Within DFT-PBEsol, triclinic Sc₄Ga₂AlBN₈ (#1) (remark: doubtful: the cell and its end members may not have kept one structure) is found to have an energy of mixing from Sc2GaAlN4 and Sc2GaBN4 in the Cm structure of 47.15 meV/atom.